First-principles data

crystal; symmetry; case; method; remark; result
4H-carborundum; -; beryllium-hydrogen pair (Be_Si–H_i), in its lowest form at each charge; DD-r2SCAN; "its two charges lie on unlike sites or axes; not checked against measurements"; "(0/-1) defect level above the top of the valence band 0.47 eV; pressure derivative of the (0/-1) level position above the valence-band maximum -1 meV/GPa; pressure coefficient of E_C − ε(0/-1) 4 meV/GPa"
HfSiO4 (hafnium(IV) silicate); I41/amd, tetragonal; nitrogen at the oxygen position (NO), net spin 0 μB at charge +5 and 1 μB at charge +4, in a metastable form at charge +4; HSE06; "it has rearranged away from the named sites; the same atoms are lower as another defect; an unsure charge correction"; "(+5/+4) defect level above the top of the valence band 2.08 eV; (+5/+4) defect level below the bottom of the conduction band 5.16 eV"
ferroelectric orthorhombic hafnium dioxide; -; nitrogen at the oxygen position (NO), on the O site with 4 Hf neighbours at a mean 2.18 Å, net spin 0 μB at charge +5 and 1 μB at charge +4, in a metastable form at charge +5; r²SCAN; "it has rearranged away from the named sites; one charge is never the lowest (negative U); an unsure charge correction; one charge would lose its carrier to a band; a lower structure may be missing; the host itself traps this carrier about as well; this method missed its lab check"; "(+5/+4) defect level above the top of the valence band -0.46 eV; (+5/+4) defect level below the bottom of the conduction band 5.39 eV"
CdTe (cadmium(II) telluride); -; copper in an interstitial position (Cu_i); DD-RSH-CAM + a hydrogenic model with r2SCAN's band mass; "a lower state may be missing; spin-orbit coupling matters here, and is left out; less sure for a partly filled d or f shell; this method missed its lab check"; "(+1/0) defect level above the top of the valence band 1.95 eV; (+1/0) defect level below the bottom of the conduction band 0.01 eV"
ordered Mg0.5Zn0.5Se; P-4m2, tetragonal; platinum at the magnesium position (PtMg), an ordered alloy; r2SCAN+rVV10 with HSE06 band edges; "spin-orbit coupling matters here, and is left out; less sure for a partly filled d or f shell; a charge may not be stable; the host's gap may be too narrow"; "(+2/+1) defect level above the top of the valence band 0.06 eV; (+2/+1) defect level below the bottom of the conduction band 2.88 eV"
HfZrO4; Cmmm; Gd on Hf's site; DD-RSH-CAM; "a lower state may be missing; the carriers may be the host's own; a charge may not be stable; this method missed its lab check; 4f levels left out"; (+1/0) defect level above the top of the valence band 1.08 eV
2H-molybdenum(IV) selenide; -; platinum at the molybdenum position (PtMo); G0W0 from r2SCAN + r2SCAN+rVV10 relaxation energies; "spin-orbit coupling matters here, and is left out; less sure for a partly filled d or f shell; a charge may not be stable; a doubtful quasiparticle; not converged with the cell's size; not checked against measurements"; (-1/-2) defect level above the top of the valence band 1.26 eV
bixbyite indium sesquioxide; -; nitrogen-vacancy pair (NO–VO), net spin 1 μB at charge +2 and 0 μB at charge +1, in a metastable form at charge +2; HISS; "one charge is never the lowest (negative U); this method missed its lab check"; "(+2/+1) defect level above the top of the valence band 1.48 eV; (+2/+1) defect level below the bottom of the conduction band 2.07 eV"
Si2CN4 (silicon carbodiimide nitride); Aea2, orthorhombic; sulfur at the nitrogen position (SN), on the 8b site with 1 C neighbours at a mean 1.21 Å; r2SCAN with HSE06 band edges; "the host's gap may be too narrow; this method missed its lab check"; "(0/-1) defect level above the top of the valence band 3.26 eV; (0/-1) defect level below the bottom of the conduction band 2.51 eV"
Si (elemental silicon); -; arsenic-arsenic pair (AsSi–AsSi), net spin 1 μB at charge +1 and 0 μB at charge 0; HISS; "it has rearranged away from the named sites; the pair isn't bound at some charges; this method missed its lab check"; "(+1/0) defect level above the top of the valence band 1.09 eV; (+1/0) defect level below the bottom of the conduction band 0.33 eV"
orthorhombic YF3; Pnma; interstitial P; HSE06; "a lower state may be missing; the host's gap may be too narrow; this method missed its lab check"; "(-1/-3) defect level above the top of the valence band 7.50 eV; (-1/-3) defect level below the bottom of the conduction band 2.72 eV"
isolated Sr atom dissolved in sp²-bonded a-BN; -; mean over cells' lowest sites; HSE06 on r2SCAN geometries; "not checked against measurements; the glass is a bond-switching model; a charge between them is left out, as it didn't stay on the guest"; (+2/0) defect level above the top of the valence band 2.03 eV